Calculated properties

We ran rev-vdW-DF2 on adsorbed AlH(N(CH3)3) on RhAl(110) with Al/Rh termination and found that its d_min(Al–Rh), adsorbate Al to surface Rh is 2.31 Å, its d_min(Al_ads-Al_surf) is 2.80 Å, its d_min(H–Rh), adsorbate H to surface Rh is 1.68 Å, its d(Al–N) in the adsorbate is 2.02 Å, its d(C–N) in the adsorbate is 1.49 Å and its d(Al–H) in the adsorbate is 1.95 Å.